{"compound": "Ti3SiO8", "space_group": "P2/m", "method": "GGA-PBE", "reciprocal of the direction-averaged inverse hole effective mass [m0]": 2.045}
{"compound": "Sn4S7Se", "space_group": "P3m1", "system": "+3% uniaxial strain parallel to [0001]", "method": "r2SCAN+D3(BJ)", "reciprocal of the direction-averaged inverse hole effective mass [m0]": 0.542}